* Y4Se5S in P-1: DFT-PBEsol speed of sound (longitudinal, polycrystalline) 4.265 km/s, isotropic aggregate VS 2.462 km/s, Debye temperature ΘD from the average sound velocity 270.9 K
* CaZn3O4 in P-43m: rigid-ion Morse (force field) speed of sound (longitudinal, polycrystalline) 5.630 km/s, isotropic aggregate VS 2.039 km/s, Debye temperature ΘD from the average sound velocity 292.4 K
* Ba₂SrSc in F4̄3m, no. 216: MACE-MPA-0 (machine-learned potential) speed of sound (longitudinal, polycrystalline) 2.433 km/s, isotropic aggregate VS 1.118 km/s, Debye temperature ΘD from the average sound velocity 103.8 K
* VMnFeSn in F4̄3m, no. 216: HISS speed of sound (longitudinal, polycrystalline) 6.986 km/s, isotropic aggregate VS 4.118 km/s, Debye temperature ΘD from the average sound velocity 582.8 K